First-principles data

Formula & Space group & System & Theory & Remark & Result \\
\hline
Ag$_3$Sn$_{0.5}$Sb$_{0.5}$ & Pmmn & random solid solution & r²SCAN & - & mixing energy -1.4 meV/atom; interaction parameter -0.023 eV per shared site; density 9.62 g/cm³; volume above Vegard's law 0.0 % \\
Rb$_2$Ni(H$_2$P$_2$O$_7$)$_2$·2H$_2$O & P$\bar{1}$ & - & r²SCAN+U & - & volume 11.8 Å³/atom \\
Zr3AlN & Cmcm & dilute Cu solute & r²SCAN & it replaces Al & heat of solution at saturation 0.32 eV; change of volume -3.4 Å³ per solute atom \\
PuBr2F & P63/mmc & - & r²SCAN+rVV10 & - & layer electron affinity 5.35 eV; layer net moment 5 μB per formula unit; layer thickness between outermost nuclei 3.89 Å; layer strain when freed 0.0 %; layer spacing in the crystal 6.95 Å; shortest contact between layers 3.87 Å \\
HgCd$_2$SeS$_2$ & Cmc2$_1$ & In-on-Cd substitution & HSE & - & transition level above valence band (+1/0) 1.38 eV; transition level below conduction band (+1/0) 0.01 eV \\
LiSiB6 & Cmce & (010) surface, ending in Li over Si, from the bulk band edges & r²SCAN & - & electron affinity 3.99 eV \\
HfNAt & Pmmn & - & HSE & - & calculated layer band gap 2.08 eV \\
BaSr3O4 & Pm-3m & (210) surface, ending in BaO (out of BaSrO2) over Sr2O2, from the bulk band edges & r²SCAN & - & ionization energy 2.85 eV \\
MgMnCl6 & C2 & - & r²SCAN+U+rVV10 & - & layer net moment 3 μB per formula unit; layer thickness between outermost nuclei 2.68 Å; layer spacing in the crystal 5.74 Å; shortest contact between layers 3.56 Å \\
Pt2SnS6 & C2/m & S on Sn's site & DD-RSH-CAM & further charges may be stable & transition level above valence band (+1/0) 0.41 eV; transition level below conduction band (+1/0) 1.58 eV \\
Ca2Hf7O16 & R-3 & N on O's site, site 6c at 0 0 0.43 & r²SCAN with HSE06 band edges & - & emission width at 300 K (electron capture at charge 0) 0.72 eV \\
(100)-oriented SrBi$_3$ surface & Pm$\bar{3}$m & half a plane of Bi termination above SrBi & r²SCAN+rVV10 & - & tensile surface stress averaged over directions 0.9 N/m \\
(100)-oriented Bi$_5$Nb$_3$O$_{15}$ surface & Pnc2 & half a plane of Bi termination above O, from the bulk band edges & r²SCAN+rVV10 & - & electron affinity 3.82 eV \\
(010)-oriented AgVP$_2$S$_6$ surface & P2/c & Ag termination above 2 S & r²SCAN+rVV10 & - & moment within spheres of topmost atoms (V) 1.69 μB \\
(11$\bar{1}$)-oriented Li$_4$(O$_2$)$_3$ surface & Cc & O termination above LiO$_2$ & r²SCAN & - & work function 4.84 eV \\
(10$\bar{1}$)-oriented Sr$_6$Se$_5$S surface & C2/m & Sr$_6$Se$_5$S termination above Sr$_6$Se$_5$S, from the bulk band edges & HSE & - & electron affinity 1.96 eV \\